Calculated properties

DFT-PBEsol gives orthorhombic Zn4SSe2Te (No. 38) a volume of 23 Å³ per atom.